First-principles data

formula; system; functional; remark; result
N2 on Mo(110) with 3.6 preadsorbed PF3 per nm²; A = 1.12 nm²; rev-vdW-DF2; this method missed its lab check on clean surfaces; "energy of adsorption (negative = exothermic) -1.55 eV; change in adsorption energy relative to the clean surface (positive = weaker binding) 0.05 eV"
WF6 on GaN(0001) with a 3/4-monolayer H termination on surface Ga (25% of top Ga uncapped); undissociated, 0.95 molecules/nm²; ωB97M-V//r2SCAN+rVV10; "not checked against measurements; the slab has an unscreened polarization field; a bond of the surface opens"; adsorption energy, defined as E(adsorbate/surface) − E(surface) − E(free adsorbate) -0.88 eV